tetragonal CuSc2AsS2 [No. 119] was studied in HSE06, where its density equals 3.453 g/cm³, its mean distance to the nearest neighbour equals 2.444 Å, its lattice constant a equals 4.121 Å, its lattice constant c equals 16.56 Å and its mean distance from the Sc site to its 4 nearest neighbours equals 2.538 Å.
Within vdW-DF-cx, tetragonal LiIn2PS2 [No. 119] is found to have an energy of formation of -0.74 eV per atom.
rhombohedral ZrOHI [No. 166] (at 2 GPa) was studied in LDA, where its calculated smallest direct gap equals 2.351 eV.
Within r2SCAN+D3(BJ), trigonal TaSnSSe3 [No. 156] (remark: without LO-TO splitting) is found to have a top optical phonon of 340 cm⁻¹.
Within LDA, Hf2Ti2In [Immm] is found to have a density of states within about 0.4 eV of the Fermi level of 1.173 states/eV per atom.
hexagonal RbScO2 [No. 194] (uniaxial strain ∥ [1-100]: +1%) was studied in r2SCAN, where its lowest optical phonon at the zone centre (negative if imaginary) equals 69.58 cm⁻¹, its mean electronic relative permittivity equals 3.764 and its long-wavelength refractive index (mean over directions) equals 1.940.
Within r2SCAN, monoclinic ordered Ca2MgSb0.5As0.5Bi [No. 8] is found to have an energy of formation of -1.02 eV per atom.
monoclinic YInSc2Al2N6 [No. 8] was studied in SCAN+rVV10 (remark: doubtful: it includes the strain energy of another functional's geometry), where its energy of formation equals -1.46 eV per atom.
Within HSE06, cubic ScZrW4 [No. 216] (ε_biax = -2.25% in the (111) plane) is found to have a density of states within about 0.2 eV of the Fermi level of 0.550 states/eV per atom, an energy relative to the unstrained cell of 22.40 meV/atom and a mean in-plane stress, positive in tension of -9.098 GPa.
Within TM, MgRhSi [P-62m] is found to have a density of states within about 0.2 eV of the Fermi level of 0.348 states/eV per atom.
Within PBEsol, KSc2NbO6 [C2/m] (on the lattice of KY2NbO6) is found to have a calculated band gap of 3.10 eV.
orthorhombic ordered In0.75Ga0.25P0.75As0.25 [No. 38] (ε_biax = +1% in the (001) plane) was studied in rev-vdW-DF2, where its calculated band gap equals 0.25 eV.
Within PET-OMat-S (machine-learned potential), tetragonal MgGa2Ge [No. 123] (remark: doubtful: it relaxed to a cell whose proportions differ from the given one's by over 8%) is found to have a lowest optical phonon at the zone centre (negative if imaginary) of 72.09 cm⁻¹.
Within optB88-vdW, Zr6Ta3Ir2Rh [Cmmm] (+0.75% biaxial strain in the (100) plane) is found to have a density of states within about 0.4 eV of the Fermi level of 0.899 states/eV per atom.
monoclinic CaMn2Sb2 [No. 11] was studied in PET-OMat-S (machine-learned potential) (remark: doubtful: it relaxed to a cell whose proportions differ from the given one's by over 8%; without LO-TO splitting), where its top optical phonon equals 224 cm⁻¹.
Within MACE-MPA-0 (machine-learned potential), cubic HfRuCoSi [No. 216] is found to have a shear modulus (Hill average) of 63.75 GPa, a Young's modulus (Hill average) of 174.3 GPa, an elastic constant C11 of 304.6 GPa, an elastic constant C12 of 174.8 GPa, an elastic constant C44 of 62.97 GPa and a Poisson's ratio (Hill average) of 0.367.